First-principles data

Q: What does r2SCAN+U give for MgMnO4 (space group C2221)?
A: The average QTAIM charge of Mg is 1.78 e, the average QTAIM charge of Mn is 2.06 e and the average QTAIM charge of O is -0.96 e.

Task: estimate the r²SCAN result for K<sub>3</sub>Sr<sub>2</sub>TcO<sub>6</sub> (space group C2/m).
Answer: shortest Tc–O bond length 1.98 Å, shortest Sr–O bond length 2.46 Å and shortest K–O bond length 2.62 Å